First-principles data

compound; symmetry; case; method; remark; result
CuAlSiSe4; C2; Mg_{Cu}, 1 out of 6; PBEsol; doubtful; density of states within about 0.4 eV of the Fermi level 0.254 states/eV per atom
PdMg3; Pm-3m; (111) surface, 12.0 Å film; EAM (force field); -; surface energy 0.6 J/m²